DFT results

- 4-atom Cu cluster on bare hexagonal La2O3(0001), unreacted with the surface: HSE06+D3(BJ)//r2SCAN+rVV10 (remark: the same calculation in r2SCAN+rVV10 missed its lab check) energy of the heaped or upright form less the flat-lying form 0.25 eV
- adsorbed Rh cluster of 4 atoms on fluorinated alpha-Al$_2$O$_3$ (0001) having 15.3 F/nm² in bridging positions, unreacted with the surface: HSE06+D3(BJ)//r2SCAN+rVV10 (remark: the same calculation in r2SCAN+rVV10 missed its lab check) energy of the heaped or upright form less the flat-lying form -0.48 eV
- 4-atom Ag cluster on Ru(0001), with a full layer of H in fcc hollows, unreacted with the surface: DFT (PBEsol) (remark: the same calculation in r2SCAN+rVV10 missed its lab check) energy of the heaped or upright form less the flat-lying form -0.22 eV
- Ru_3 on TiN(111):NH, with NH in all sites of the next N layer, unreacted with the surface: r2SCAN+rVV10 (remark: this method missed its lab check; rests on an intact structure that is metastable against reacting with the surface; its magnetic state differs between methods; an idealized termination; the flat form isn't level) energy of the heaped or upright form less the flat-lying form -0.89 eV
- cluster of 6 Bi atoms on the bare monoclinic HfO$_2$($\bar{1}$11) surface, unreacted with the surface: r2SCAN+rVV10 (remark: this method missed its lab check; the flat form isn't level) energy of the heaped or upright form less the flat-lying form -1.26 eV
- Al_6/GaN(10$\bar{1}$0) (clean surface), unreacted with the surface: HSE06+D3(BJ)//r2SCAN+rVV10 (remark: the same calculation in r2SCAN+rVV10 missed its lab check; a larger cell may hold a lower, longer shape; the flat form isn't level) energy of the heaped or upright form less the flat-lying form 0.78 eV
- cluster of 5 Ta atoms on a WSe$_2$ monolayer, unreacted with the surface: DFT (PBEsol) (remark: the same calculation in r2SCAN+rVV10 missed its lab check; rests on an intact structure that is metastable against reacting with the surface; the flat form isn't level) energy of the heaped or upright form less the flat-lying form -2.20 eV
- 3-atom copper nucleus on clean WC(0001) (W-terminated), unreacted with the surface: r2SCAN+rVV10 (remark: this method missed its lab check; the heaped form may be barely stable, or a saddle) energy of the heaped or upright form less the flat-lying form 1.71 eV
- a 2-atom Ir cluster on a free monolayer of MoS2, with one top S in 16 missing, unreacted with the surface: HSE06+D3(BJ)//r2SCAN+rVV10 (remark: the same calculation in r2SCAN+rVV10 missed its lab check; only one of the forms has an atom in the vacancy) energy of the heaped or upright form less the flat-lying form 3.30 eV
- cluster of 4 Rh atoms on the bare (010) surface of α-MoO$_3$, unreacted with the surface: rev-vdW-DF2 (remark: the same calculation in r2SCAN+rVV10 missed its lab check; an atom lies within the surface) energy of the heaped or upright form less the flat-lying form 0.08 eV
- cluster of 2 Ag atoms on a WS$_2$ monolayer, unreacted with the surface: rev-vdW-DF2 (remark: the same calculation in r2SCAN+rVV10 missed its lab check) energy of the heaped or upright form less the flat-lying form -0.05 eV
- Ir_4/MgO(100) (clean surface), unreacted with the surface: DFT (PBEsol) (remark: the same calculation in r2SCAN+rVV10 missed its lab check; the flat form isn't level) energy of the heaped or upright form less the flat-lying form -1.16 eV
- 2-atom Ru cluster on a θ-TaN(0001) slab whose next N plane is replaced entirely by NH, unreacted with the surface: r2SCAN+rVV10 (remark: this method missed its lab check; rests on an intact structure that is metastable against reacting with the surface; the program warned about an electronic state; the slab's magnetism may be an artefact; an idealized termination; the flat form isn't level) energy of the heaped or upright form less the flat-lying form -0.33 eV
- Ag_6/GaAs(110) (clean surface), unreacted with the surface: rev-vdW-DF2 (remark: the same calculation in r2SCAN+rVV10 missed its lab check; a larger cell may hold a lower, longer shape; the flat form isn't level) energy of the heaped or upright form less the flat-lying form 0.31 eV
- Au_5 cluster on graphene, unreacted with the surface: rev-vdW-DF2 (remark: the same calculation in r2SCAN+rVV10 missed its lab check; a larger cell may hold a lower, longer shape) energy of the heaped or upright form less the flat-lying form -0.01 eV
- Pt_4 cluster adsorbed on Ag(111), unreacted with the surface: RPBE (remark: the same calculation in r2SCAN+rVV10 missed its lab check; rests on an intact structure that is metastable against reacting with the surface) energy of the heaped or upright form less the flat-lying form 0.73 eV
- supported Cu_5 cluster on (2×1) Si(100) with a non-alternating OH/H termination (one of each per dimer, OH on one side of the row only), unreacted with the surface: r2SCAN+rVV10 (remark: this method missed its lab check; an atom lies within the surface; rests on an intact structure that is metastable against reacting with the surface; the flat form isn't level) energy of the heaped or upright form less the flat-lying form -0.40 eV
- Ru_6 cluster adsorbed on Co(0001), unreacted with the surface: RPBE (remark: the same calculation in r2SCAN+rVV10 missed its lab check; a larger cell may hold a lower, longer shape; its magnetic state differs between methods) energy of the heaped or upright form less the flat-lying form 0.94 eV
- 6-atom Al cluster on α-cristobalite SiO$_2$(101) with 4.9 F per 100 Å², unreacted with the surface: DFT (PBEsol) (remark: the same calculation in r2SCAN+rVV10 missed its lab check; rests on an intact structure that is metastable against reacting with the surface; the flat form isn't level) energy of the heaped or upright form less the flat-lying form -1.01 eV
- W_4 cluster adsorbed on Ti(0001), unreacted with the surface: r2SCAN+rVV10 (remark: this method missed its lab check; the slab's magnetism may be an artefact) energy of the heaped or upright form less the flat-lying form 1.57 eV
- a 4-atom Mg cluster on Cu(111), unreacted with the surface: RPBE (remark: the same calculation in r2SCAN+rVV10 missed its lab check) energy of the heaped or upright form less the flat-lying form 0.64 eV
- Au_2 on clean Ge(100)-p(2×2) with buckled dimers, unreacted with the surface: HSE06+D3(BJ)//r2SCAN+rVV10 (remark: the same calculation in r2SCAN+rVV10 missed its lab check; may include a change of the surface itself) energy of the heaped or upright form less the flat-lying form 1.64 eV
- Ti_4/TiC(100) (clean surface), unreacted with the surface: RPBE (remark: the same calculation in r2SCAN+rVV10 missed its lab check; rests on an intact structure that is metastable against reacting with the surface) energy of the heaped or upright form less the flat-lying form 1.20 eV